{"compound": "Sc4SeS5", "system": "neutral S vacancy (site 3 of 5) in a sheet, 30-atom cell", "method": "optB88-vdW", "remark": "doubtful", "conduction band minimum below the vacuum level [eV]": 5.3}
{"compound": "monoclinic ZrO2(0 1 0) surface", "system": "7.8 Å thick film", "method": "PBE0@PBE", "conduction band minimum below the vacuum level [eV]": 0.9, "observed": "ZrO2 (phase not stated): electron affinity = 2.4 eV"}
{"compound": "rutile SnO2", "space_group": "P42/mnm", "system": "(110) surface, 13.5 Å film", "method": "SCAN", "conduction band minimum below the vacuum level [eV]": 6.7, "observed": "SnO2 (P42/mnm): electron affinity = 4.45 eV"}
{"compound": "CuPt-ordered In0.5Ga0.5Sb(11-20) surface", "system": "4.5 Å thick film", "method": "HSE06", "conduction band minimum below the vacuum level [eV]": 3.6}
{"compound": "ScN", "system": "slab model of the (001) surface, ~9 Å thick, outermost Sc replaced by Al", "method": "PBE", "conduction band minimum below the vacuum level [eV]": 4.8}
{"compound": "SiO2", "space_group": "Pna21", "system": "(010) surface, 7.1 Å film", "method": "PBEsol", "conduction band minimum below the vacuum level [eV]": 4.6, "observed": "SiO2 (amorphous): electron affinity = 0.9 eV (300 K, approximate)"}
{"compound": "ordered Cd0.5Hg0.5S0.5Te0.5(11-20) surface", "space_group": "P3m1", "system": "8.7 Å thick film", "method": "PBEsol", "conduction band minimum below the vacuum level [eV]": 4.2}
{"compound": "ordered Ga0.5Al0.5P", "system": "slab model of the (11-20) surface, ~8 Å slab cut parallel to the {110} planes of the cubic parent structure", "method": "PBE", "conduction band minimum below the vacuum level [eV]": 4.3}
{"compound": "In4P3As", "space_group": "Cm", "system": "(010) surface, 8.4 Å film", "method": "HSE06@PBE", "conduction band minimum below the vacuum level [eV]": 3.7}
{"compound": "ordered Mg0.5Zn0.5O(0 1 0) surface", "space_group": "C2/m", "system": "7.5 Å thick film", "method": "HSEsol", "conduction band minimum below the vacuum level [eV]": 3.3}
{"compound": "BN", "space_group": "Fmm2", "system": "two-dimensional structure, 2-layer-thick film", "method": "LDA", "conduction band minimum below the vacuum level [eV]": 2.1, "observed": "BN (cubic, F-43m): electron affinity = -0.3 eV"}
{"compound": "InTe(0 1 0) surface", "space_group": "C2/m", "system": "4.5 Å thick film", "method": "PBE+D3(BJ)", "conduction band minimum below the vacuum level [eV]": 4.3}
{"compound": "ordered Ge0.5Si0.5O2(1 0 0) surface", "space_group": "Pmn21", "system": "7.0 Å thick film", "method": "PBEsol", "conduction band minimum below the vacuum level [eV]": 5.8}
{"compound": "As2Sb2SeTe5", "space_group": "Pm", "system": "sheet, 1 layer", "method": "PBE+D3(BJ)", "remark": "doubtful", "conduction band minimum below the vacuum level [eV]": 4.0}
{"compound": "Sn3SSe2", "space_group": "P-3m1", "system": "(10-10) surface, 14.4 Å film", "method": "LDA", "conduction band minimum below the vacuum level [eV]": 4.5}
{"compound": "Sb3GaSe4Te2", "space_group": "Cm", "system": "two-dimensional structure, 2-layer-thick film", "method": "LDA", "remark": "doubtful", "conduction band minimum below the vacuum level [eV]": 4.7}
{"compound": "InGaZnO4(11-20) surface", "space_group": "R3m", "system": "6.7 Å thick film", "method": "LDA", "conduction band minimum below the vacuum level [eV]": 5.2}
{"compound": "ordered CdS0.5Se0.5(0 1 0) surface", "space_group": "Pmc21", "system": "14.6 Å thick film", "method": "PBEsol+D3(BJ)", "conduction band minimum below the vacuum level [eV]": 4.5}
{"compound": "Lu2O3(0001) surface", "space_group": "P-3m1", "system": "5.6 Å thick film", "method": "PBEsol", "conduction band minimum below the vacuum level [eV]": 3.0, "observed": "Lu2O3 (Ia-3): electron affinity = 2 eV"}
{"compound": "CsBiF6", "space_group": "R-3", "system": "(11-20) surface, 8.2 Å film", "method": "PBE", "conduction band minimum below the vacuum level [eV]": 6.6}
{"compound": "WSe2", "system": "two-dimensional structure", "method": "PBEsol", "conduction band minimum below the vacuum level [eV]": 3.5}
{"compound": "AuAlC2N4(0 1 0) surface", "space_group": "C2/m", "system": "6.3 Å thick film", "method": "PBE", "conduction band minimum below the vacuum level [eV]": 2.6}
{"compound": "CdCl2", "space_group": "R-3m", "system": "sheet, 2 layers", "method": "vdW-DF-cx", "conduction band minimum below the vacuum level [eV]": 4.0}
{"compound": "Ga2AlAs3(1 1 0) surface", "space_group": "Cmc21", "system": "11.8 Å thick film", "method": "r2SCAN", "conduction band minimum below the vacuum level [eV]": 3.8}